First-principles data

When a neutral tellurium vacancy (VTe) in monoclinic YSb3Te6 (P21/m, #11) is calculated with r2SCAN+rVV10, the change in net spin moment caused by a single vacancy is 0.00 μ_B.

When monoclinic Ba2Ag2Se3 (C2/m, #12) is calculated with r2SCAN+rVV10, the net magnetic moment μ is 0.00 μB per atom.